{"compound": "α-cristobalite SiO₂(101) with 4.9 Q3 silanols (single Si-OH) per nm²", "system": "reaction O-WCl4* + AlEt3 → O-WEtCl3* + AlEt2Cl (ligand swap with a co-reactant; following O-H* + WCl5 → O-WCl4* + HCl; the grafted W is bonded to one O and one OH of the surface), 1.63 nm² simulation cell", "method": "r²SCAN+rVV10", "q_B(reacting W, TS) [e]": 2.36, "q_B(reacting Cl, TS) [e]": -0.75, "q_B(reacting Al, TS) [e]": 2.35, "q_B(reacting C, TS) [e]": -0.49}